First-principles data

r²SCAN run on Li2NiGa (space group F-43m, No. 216), (110) face, no spin finished: surface formation energy = 1.04 J/m2
r²SCAN run on TlScF6 (space group R-3, No. 148) finished: electronic contribution to the dielectric constant from r2SCAN = 2.54
r²SCAN run on ScAl7Ti8N16 (space group P-1, No. 2) finished: shear modulus = 201 GPa, modulus of elasticity = 485 GPa
r²SCAN run on BaCuSF (space group P4/nmm, No. 129) finished: ρ_calc = 5.51 g cm⁻³, decomposition energy (negative if stable) = -7 meV atom⁻¹, cohesive energy (E_coh) = 4.72 eV/atom
r²SCAN run on B2 DyAl, (111) face finished: surface formation energy = 1.32 J/m2
r²SCAN run on MoSi2-type TaNi2 finished: lowest antisite pair formation energy = 2.63 eV
r²SCAN run on Ni15Si24Bi (space group P3m1, No. 156), dilute-limit Bi incorporation (remark: with the Bi on Si) finished: impurity solution enthalpy = 1.84 eV, dopant solution energy at the solubility limit = 1.84 eV, dopant relaxation volume = 13.7 Å^3, solute-vacancy binding energy = 0.58 eV
HSE06 run on AgZn2InTe4 (space group I-42m) finished: calculated minimum direct band gap = 1.47 eV, calculated band gap including spin-orbit coupling = 1.19 eV